First-principles data

Within HSE, an In(Bi) center in Aurivillius-phase SrBi2Ta2O9 in Cmc21, No. 36 is found to have a closest indium–oxygen distance, charge state 0 of 2.13 Å, an indium displacement from the lattice site in the 0 charge state of 0.27 Å, a closest indium–oxygen distance, charge state -2 of 2.44 Å and an indium displacement from the lattice site in the -2 charge state of 0.34 Å.